We ran r2SCAN on an In atom (neighbours O at 2.06, 2.11, 2.21, 2.30, 2.33 and 2.34 Å; nearest metal Ga at 3.10 Å; 2.89 Å from the defect) at interstitial H (charge 0; as H on metal; nearest metals Zn at 1.7 Å, Ga at 2.1 Å, Ga at 2.6 Å, In at 2.9 Å and In at 3.3 Å) in non-crystalline InGaZnO$_4$ formed by cooling at 3 kelvin per picosecond (remark: a learned potential made the glass; the structure isn't a minimum in HSE06; this form is never the stable one in HSE06) and found that its atomic s spin population ρ$_s$ in the PAW sphere is -0.002 electrons, its p-projected spin density integrated over the atomic PAW sphere is -0.002 electrons and its d spin density integrated over the atom's PAW sphere is -0.001 electrons. We ran r²SCAN-D4/SMD//B3LYP-D4 on Si-Si bond oxidation by H$_2$O$_2$ in water (silicon cluster model SiH$_2$(SiH$_3$)-SiH$_3$) (3 additional explicit water molecules, 1 M etchant, stepwise oxidation) (remark: this method missed its lab check) and found that its effective activation Gibbs energy at 25 °C (maximum rise above the lowest preceding minimum, reactants included) is 95.1 kJ/mol and its log10 of the per-bond transition state theory rate in s⁻¹ at 25 °C in 1 M etchant is -3.9. When a Ga atom (bonded to 5 O; 3.74 Å from the defect) at interstitial H (charge -1; as H on metal; nearest metals Zn at 1.5 Å, In at 2.0 Å, In at 3.3 Å, Zn at 3.6 Å and In at 3.7 Å) in amorphous In-Ga-Zn oxide (In:Ga:Zn = 1:1:2) is calculated with r2SCAN (remark: such values missed their lab check; a learned potential made the glass; usually not the lowest form at this charge; includes a lasting rearrangement of the glass), the ⁷¹Ga QCC (C_Q) is -20.8 MHz and the asymmetry parameter η of the electric field gradient tensor is 0.74. When the etch step (*Ge)SiCl3 + Cl(g) → *Ge• + SiCl4(g) (Cl• breaking the last Si-Ge back bond, from the Si side; once the site has reacted with 2 Cl2; Ge in place of three of the site's Si neighbours) on Si(100)(2×1)-Cl, one Cl atop each dimer atom (simulation cell with a 1.18 nm² cross-section parallel to the surface) is calculated with RPBE//r²SCAN+rVV10 (remark: r2SCAN+rVV10 missed its lab check on barriers; a lower path may exist; includes the strain of a crowded layer; other bonds change too; semilocal DFT tends to lower or remove radicals' barriers), the barrier for the reverse step, starting from the adsorbed products is 5.95 eV.